DFT results

Compound  System  Theory  Remark  log10(k/s⁻¹) from the adsorbed state at 100 °C  log10(k/s⁻¹) from the adsorbed state at 200 °C  log10(k/s⁻¹) from the adsorbed state at 300 °C  log10(k/s⁻¹) from the adsorbed state at 400 °C
(101) face of α-cristobalite (SiO2) bearing 4.9 single silanols (≡Si–OH) per square nanometre  reaction O-H* + SiCl4 + NMe3 → O-SiCl3* + NMe3·HCl (first ligand exchange), slab area 1.63 nm² per cell  transition-state theory on r2SCAN+rVV10  this method missed its lab check on barriers; a lower path may exist  1.6  3.6  5.0  5.9